According to RPBE//rev-vdW-DF2, W(cyclo[CCHCHCHCHCH]) adsorbed on Si-terminated tetragonal WSi2(112) (remark: the same calculation in rev-vdW-DF2 missed its lab check) has a formation energy relative to W(s), CH4(g) and H2(g) of 6.97 eV.
At the r2SCAN+rVV10 level, an N atom (bonded to 2 H and C, and to Hf of the surface; donating an H bond to O) of intact adsorbed aniline on OH-terminated amorphous HfO2 (6.7 OH nm⁻²) (coverage 0.84 per nm²) (remark: one small patch, and a learned potential made the glass) shows a shortest N–H bond of 1.01 Å, a length of the longest nitrogen–hydrogen bond of 1.03 Å, a N-C bond distance of 1.42 Å, a nitrogen–hafnium bond distance to the surface of 2.46 Å, a H···O distance as donor D in D–H···O of 1.86 Å and a Δz above the uppermost heavy atom of the adsorbate-free surface of -0.8 Å.
According to HISS, H interstitial in 1:2:1 (In:Ga:Zn) amorphous In-Ga-Zn oxide (171-atom sample no. 4, Fermi level at the conduction band minimum, against ½H2) (remark: a learned potential made the glass; the activation energy is too high, to judge by measurements) has a formation energy of the most stable site plus percolation barrier for migration, charge +1 of 0.73 eV.
At the PBEsol + non-self-consistent spin-orbit coupling on rescaled r2SCAN geometries level, orthorhombic iridium monosilicide in Pnma shows a bulk DOS at the Fermi level of 0.356 states/(eV atom).
At the DD-PBE0 on HSE06 geometries level, a vacancy of N next to a vacancy of Si in Si2N2O in Cmc21 (charge +1, spin 1, about C1 symmetry, nucleus: Si with 1 O at 1.61 Å and 3 N at 1.70 to 1.95 Å, 6.61 Å from the atom with the most spin) shows a spin density integrated over the atom's Voronoi cell of 0.011 electrons.
At the r2SCAN-D4//ωB97X-D3(BJ) level, the gas-phase reaction Mo(CO)5 + Si(OH)(OSiH3)3 → MoH(OSi(OSiH3)3)(CO)5 (second reactant: a molecular model of a lone silanol; surface modeled: silica) (remark: not checked against measurements) shows an enthalpic barrier at 298 K from infinitely separated reactants along the singlet reaction path of 59.8 kJ/mol.
According to RPBE ΔSCF on r2SCAN+rVV10 geometries, a C atom (bonded to 2 F, and to Si and Co of the surface) of intact adsorbed CF2 on clean Si-Co-Si trilayer-terminated CoSi2(111) (coverage 0.91 per nm²) (remark: not checked against measurements; at best metastable, as a reacted form is lower) has a C 1s binding energy shift relative to C bonded to 2 F in gas-phase CF2, with the work function of the adsorbate-free surface added of -6.27 eV.
At the PBEsol ΔSCF on r2SCAN+rVV10 geometries level, an N atom (in NH2; bonded to 2 H, and to 2 Mo of the surface) of the adsorbed product of the step NH3 → NH2* + H* (NH3 dissociates at a bond to H) on clean Mo(110) surface (coverage 0.89 per nm²) (remark: not checked against measurements; the product may have lower forms) shows a N 1s binding energy shift relative to N bonded to 3 H in gas-phase NH3, with the work function of the adsorbate-free surface added of -2.65 eV.
According to PBE0-D3(BJ)//ωB97X-D3(BJ), the gas-phase ion-pair formation e⁻ + GeH3(SMe) → GeH3⁺ + SMe⁻ + e⁻ (remark: not checked against measurements) has a 0 K thermochemical limit for the reaction of 9.41 eV.
According to transition-state theory on RPBE with r2SCAN+rVV10's prefactor, a single Cu adatom on Cu(111) with Ta in a quarter of its top layer (remark: not checked against measurements; the added element's arrangement is assumed; only a scale, as the barrier is under 3 kT) has a hopping rate per path in the easiest direction at 400 °C of 1.9e+11 s⁻¹.
According to ωB97M-V/C-PCM//B3LYP-D4, the reaction HF + Si(OH)3(OSiF(OH)2) → SiF2(OH)2 + Si(OH)4 in aqueous solution (undissociated molecules at 1 mol/L in pure water, no explicit solvent) (remark: checked against only a few measurements) has a change in Gibbs energy on reaction at 25 °C of -23.3 kJ/mol.
At the RPA@PBEsol//r2SCAN+rVV10 level, dimethylaluminium chloride adsorbed on adsorbate-free Pt(111) (coverage 0.94 per nm², intact) (remark: not checked against measurements; partly dissociated, with a bond stretched by over 18%; counts from the monomer, though the vapour can be largely dimers) shows an electronic adsorption energy ΔE_ads, exothermic negative of -2.23 eV.
At the ωB97M-V/SMD//B3LYP-D4 level, the breaking of the Si-Ge bond in a cluster model of SiGe, Si(GeH3)3-GeH3, on reaction with F⁻ in the aqueous phase (3 further explicit waters, etchant at 1 mol/L, associative path) (remark: this method missed its lab check; no saddle was found, so a constrained structure stands in for it) shows a second-step (Si–Ge bond scission) transition-state electronic energy relative to the reactants at infinite separation of 33.6 kJ/mol.
At the ωB97M-V/C-PCM//B3LYP-D4 level, the aqueous cleavage of the Si-O bond of Si(OSiH3)(OH)2-OSiH3 (a cluster model of SiO2) by water (helped by acetic acid) (3 further explicit waters, etchant at 1 mol/L, associative path) (remark: this method missed its lab check; in ωB97M-V/SMD it lies below a neighboring minimum, so is no barrier from that side) shows a ΔG‡(TS2, H transfer) measured from the separated reactants at 25 °C of 90.5 kJ/mol, a relative Gibbs energy of the third transition state (hydrogen transfer, 25 °C, separated reactants = 0) of 78.0 kJ/mol and a ΔG‡ of TS4 (Si–O bond scission) measured from the separated reactants at 25 °C of 75.2 kJ/mol.
At the r²SCAN level, a freestanding (110) thin film (t = 0.63 nm) of cubic rhodium aluminide in Pm-3m (3 atomic layers) (remark: not checked against measurements) shows an excess energy with respect to bulk at 0 K of 0.537 eV per atom and an effective surface energy γ_eff at 0 K (excess energy per nominal area) of 2.06 J/m².
At the r2SCAN+rVV10//rev-vdW-DF2 level, the reaction Mo(N(CH3)2)3(NH2)* → Mo(N(CH3)2)3(NH)* + H* on Mo/N-terminated β-Mo2N(001) (remark: the same calculation in rev-vdW-DF2 missed its lab check) shows an activation barrier relative to the adsorbed reactant of 0.93 eV.
At the transition-state theory on r2SCAN+rVV10 level, the reaction Ru(EtCp)(C7H8)* + H2 → RuH(C7H8)* + EtCpH on Cu2O(100) with 5.6 bridging OH per nm² (a model of copper's native oxide), carrying the product of Ru(EtCp)2 → C14H17Ru* + H* (by C-H scission, and then H2O leaves to the gas, taking the surface's OH with it) (1.43 nm² cell, gas at 10 Pa) (remark: not checked against measurements; the precursor's own reaction is doubtful; the reference surface relaxed to a lower form; the surface rearranged as it relaxed) shows an Arrhenius activation energy of the reaction from the adsorbed state at 250 °C of 1.80 eV, a log₁₀ of the Arrhenius prefactor for the surface reaction starting from the adsorbed state, in s⁻¹, at 250 °C of 11.1, a common logarithm of the forward reaction rate coefficient (per second, from the adsorbed state) at 250 °C of -6.2, a base-10 logarithm of the reverse rate coefficient in s⁻¹ at 250 °C of 12.7, an E_a,des of the gaseous product at 250 °C (Arrhenius) of 0.77 eV and a log₁₀ of the Arrhenius prefactor for desorption of the gaseous reaction product, in s⁻¹, at 250 °C of 18.7.
At the HSE06 on r2SCAN geometries level, a Zn atom (bonded to 4 O; 2.45 Å from the defect) at interstitial H (charge -1; as a hydroxyl; nearest metals Zn at 2.4 Å, Zn at 2.7 Å, In at 2.7 Å, In at 2.7 Å and In at 2.8 Å) in amorphous phase of In-Ga-Zn-O with 1:3:6 cation stoichiometry (remark: such values missed their lab check; a learned potential made the glass; metals trap two of the electrons, and in HSE06 such forms are almost never as stable as charge +1; includes a lasting rearrangement of the glass; the sign means little, as η is near 1) shows a C_Q (e²qQ/h) of ⁶⁷Zn of 20.9 MHz.
According to B2GP-PLYP-D3(BJ)//ωB97X-D3(BJ), Ni(CO)2(N2) → Ni(CO)(N2) + CO (gas phase) (remark: not checked against measurements) has an energy required to break the bond at T = 0 K of 1.70 eV.
According to GGA-PBEsol, antipolar orthorhombic (Pbca) Hf0.5Zr0.5O2 with Sb on 6.25% of the cation sites and compensating vacancies on 1.56% of the O sites (stress-free, one quasi-random Hf15Zr15Sb2O63 cell) (remark: not checked against measurements) has an energy above the polar orthorhombic phase (Pca2_1) of -5.2 meV per formula unit.
According to r2SCAN+rVV10, the reaction 1/2 H2(g) → H(surface) on H/Al(111) with 14.5 H atoms nm⁻² adsorbed on the originally clean surface (0.83 nm² cell) (remark: this method missed its lab check; a rebuilt layer, which a real surface needn't reach) has an average reaction energy from zero to this coverage of 0.07 eV and a mean ΔE_rxn from 10.9 nm⁻² up to this coverage of 0.06 eV.
At the TASK on r2SCAN geometries level, 4H-SiC (P63mc) with Ga on 2.78% of the C sites (1.3×10²¹ cm⁻³) (periodic array of neutral dopants, site beside 4 Si (hexagonal), at the undoped r2SCAN lattice, site symmetry 3m, no spin-orbit coupling) (remark: not checked against measurements; another form is close in energy, and other methods may prefer it; the valence band edge is ill-defined) shows a theoretical mean energy of the lowest majority-spin impurity band in the gap (above the valence band edge) of 0.44 eV, a theoretical bottom of the lowest majority-spin impurity band in the gap (above the valence band edge) of 0.15 eV, a theoretical top of the lowest majority-spin impurity band in the gap (above the valence band edge) of 0.59 eV, a filling fraction of the lowest in-gap impurity band in the majority spin channel of 100 %, a share on Ga of the lowest majority-spin impurity band in the gap of 32 % and a share on Ga's neighbors of the lowest majority-spin impurity band in the gap of 26 %.
At the PBE0-D3(BJ)/SMD//B3LYP-D4 level, the aqueous-phase hydrolysis of the Si-O linkage by water in the Si(OSiH3)2(OCH3)-OSiH3 cluster representing SiO2 (3 further explicit waters, in pure water, associative path) (remark: this method missed its lab check; in ωB97M-V/SMD it lies below a neighboring minimum, so is no barrier from that side) shows a ΔG‡(TS2, H transfer) measured from the separated reactants at 25 °C of 79.6 kJ/mol, a relative Gibbs energy of the third transition state (hydrogen transfer, 25 °C, separated reactants = 0) of 76.5 kJ/mol and a ΔG‡ of TS4 (Si–O bond scission) measured from the separated reactants at 25 °C of 76.8 kJ/mol.
According to HSE06 on r2SCAN geometries, an O atom (neighbours Zn at 2.04 Å (which has 4 O), In at 2.09 Å (4 O), In at 2.21 Å (6 O), In at 2.26 Å (6 O); 3.61 Å from the defect) at an O vacancy (charge +1; the missing O was bonded to 2 In and 1 Zn; nearest metals In at 2.0 Å, Zn at 2.1 Å, In at 2.2 Å, In at 3.1 Å and In at 3.3 Å) in amorphous oxide of In and Zn in the atomic ratio 1:1 (remark: a learned potential made the glass; it may ionize in a larger cell; this form is never the stable one in HSE06) has a s-projected atomic spin population (PAW sphere) of 0.004 electrons and a p contribution to the atom's net spin in its projector augmented-wave (PAW) sphere of 0.035 electrons.